crystal, system, functional, remark, binding energy Eb of the tungsten 4f7/2 level with respect to the Fermi energy after calibration to one experimental line [eV], W 4f7/2 binding energy shift relative to the substrate peak [eV]
uncovered (110) face of tungsten, "surface W atom (bonded to H and 10 W, and to C of the adsorbate; 0.1 Å above the adsorbate-free surface's top heavy atom; one of 2 alike) beside reacted SiH3(NiPr2) (split into C6H16NSi (on W) and H (on W)), coverage 0.88 per nm²", PBEsol ΔSCF on r²SCAN+rVV10 geometries, "its lab check passed, but had no case like this; other products may be lower", 31.23, -0.16